DFT results

With HSE, we obtain for Cs<sub>2</sub>Pb<sub>2</sub>Te<sub>6</sub>U (C2/m) a computed E<sub>g</sub> of 1.37 eV. Calculations on AgBr<sub>4</sub>Cs<sub>2</sub>Cu (Fddd) with HSE yield a computed E<sub>g</sub> of 3.52 eV. Calculations on Ca<sub>2</sub>O<sub>12</sub>Si<sub>4</sub>Zr (P2<sub>1</sub>/m) with HSE yield a computed E<sub>g</sub> of 6.74 eV. Calculations on Ag<sub>2</sub>DySe<sub>4</sub>Tm (Cmm2) with HSE (remark: 4f levels left out) yield a computed E<sub>g</sub> of 1.83 eV. Calculations on CoF<sub>4</sub>Ra (P2<sub>1</sub>) with HSE yield a computed E<sub>g</sub> of 5.13 eV. With HSE, we obtain for C12H15ClO3 (P-1) a computed E<sub>g</sub> of 4.01 eV. With r²SCAN, we obtain for AsLa<sub>2</sub>Pd<sub>2</sub>Si (P-6m2) a computed E<sub>g</sub> of 0.00 eV. Calculations on Br<sub>5</sub>Cs<sub>2</sub>FRe (I4mm) with r2SCAN+rVV10 yield a computed E<sub>g</sub> of 1.79 eV. Calculations on AgHg<sub>2</sub>I (R3m) with HSE yield a computed E<sub>g</sub> of 0.59 eV. With HSE, we obtain for NiV2O6 (P-31m) a computed E<sub>g</sub> of 2.59 eV. With r²SCAN, we obtain for Ta5Nb4Pd2 (C2/m) a computed E<sub>g</sub> of 0.00 eV. With HSE, we obtain for Rb2Tl3NpS6 (C2/m) a computed E<sub>g</sub> of 1.74 eV. Calculations on AgAlCaF<sub>6</sub> (P-31c) with HSE yield a computed E<sub>g</sub> of 5.19 eV. With HSE, we obtain for ClEuO<sub>3</sub>Se (Pnma) a computed E<sub>g</sub> of 2.72 eV. With HSE, we obtain for BaCo<sub>2</sub>F<sub>6</sub> (P-31m) a computed E<sub>g</sub> of 5.08 eV. Calculations on F<sub>3</sub>Ge (Fm-3m) with HSE yield a computed E<sub>g</sub> of 5.16 eV.